Simulation summary

(2×1)-reconstructed Si(100) surface with one H per dimer atom, of which 6.8 per nm² are then replaced with F, recoil ejection of F from the surface, PKA: outermost F with 1 F–Si bond to the surface, E_PKA = 6.914 eV, direction: outward normal, cell: 1.18 nm², temperature: 0 K, one trajectory
functional: r2SCAN molecular dynamics
max. F restoring force: 4.15 eV/Å
F rise at F_max: 0.53 Å
polar emission angle as the F comes clear of the surface: 20 deg
E∥ of F as it clears the surface: 0.08 eV
substrate kinetic energy as the fluorine atom escapes from the surface: 0.34 eV
max. displacement in the slab as the F gets clear: 0.46 Å